Calculated properties

r2SCAN+rVV10 predicts that the band of the O-H stretch of hydrogen-bonded OH bonded to Hf and Si (one mode per cell) at the reacting site after the step O-H* + HfCl4 → O-HfCl3* + HCl on amorphous SiO2 surface with 4.1 OH groups per nm² (1.5 nm² cell) (remark: not checked against measurements; one small patch, and a learned potential made the glass; the product may have lower forms) has an out-of-plane IR intensity per cell of 94 km/mol.
PBEsol gives the band of the symmetric Si-C stretch of CH3 bonded to Si (one mode per cell) at the reacting site after the step Si-H* + SiMe3(NMe2) → Si-SiMe3* + HNMe2 on H-terminated Si(100)-(2×1) (one H per dimer atom) (1.2 nm² cell) (remark: not checked against measurements; the product may have lower forms; rough, from few k-points) an infrared intensity per cell, sum of the two in-plane polarizations of 9.1 km/mol.
r2SCAN+rVV10 gives the band of the wag of NH2 bonded to Si (3 modes per cell) on β-Si3N4(0001) covered with NH2 (6.0 nm⁻²) and NH (6.0 nm⁻²) (1.5 nm² cell) (remark: not checked against measurements; less sure, as it couples to atoms that were held) an out-of-plane IR intensity per cell of 4.4 km/mol.
rev-vdW-DF2 predicts that the band of the O-H stretch of hydrogen-bonded OH bonded to two Al (2 modes per cell) at the reacting site before the step O-H* + HfCl4 → O-HfCl3* + HCl on surface-hydroxylated α-Al2O3(0001) with bridge-bonded OH at an areal density of 15.3 nm⁻² (1.4 nm² cell) (remark: not checked against measurements) has an out-of-plane IR intensity per cell of 0.4 km/mol.
r2SCAN+rVV10 predicts that the band of the antisymmetric C-H stretch of CH3 bonded to Si (mixed with the antisymmetric C-H stretch of CH3 bonded to N; 5 modes per cell) at the reacting site after the step O-H* + SiMe2(NMe2)2 → O-SiMe2(NMe2)* + HNMe2 on (-111) facet of monoclinic HfO2 hydroxylated to 2.3 terminal and 2.3 bridging OH sites per nm² (1.3 nm² cell) (remark: not checked against measurements; the product may have lower forms) has an out-of-plane IR intensity per cell of 14 km/mol.
PBEsol predicts that the band of the antisymmetric Si-H stretch of SiH2 bonded to Ge and Si (one mode per cell) at the reacting site after the step Si2H6(g) → Si2H5* + H* (at neighbouring atoms of two dimers in one row (bare Ge and bare Ge)) on clean 2×1-reconstructed Ge(001) surface (2.6 nm² cell) (remark: not checked against measurements; the product may have lower forms) has an out-of-plane IR intensity per cell of 0.0 km/mol.
r2SCAN+rVV10 predicts that the band of the bend of NH bonded to three Ga (12 modes per cell) on GaN(10-10) with all Ga on-top sites singly occupied by NH2 and all N on-top sites by H (1.0 nm² cell) (remark: not checked against measurements) has an out-of-plane IR intensity per cell of 1.3 km/mol.